{"compound": "amorphous HfO₂ initially with 6.7 OH per nm², after 6.7 per nm² of the OH were replaced with F", "system": "recoil ejection of HfF from the surface, outward-normal kick to HfF (2× Hf-O, 3× Hf-F surface bonds, Hf at −1.90 Å relative to the highest atom), 1.19 nm² cell area, 0 K, one trajectory, 16.91 eV recoil, fragment comprising the kicked atoms and ligands that remained bound to them, less any that dissociated", "method": "r2SCAN molecular dynamics", "remark": "a learned potential made the glass", "maximum force holding the departing fragment back [eV/Å]": 8.88, "height gained by the departing fragment at the maximum pull-back force [angstrom]": 1.43}